The (112) surface of WMo (Cmmm) was studied in r2SCAN, where its surface energy per unit area equals 3.5 J/m2.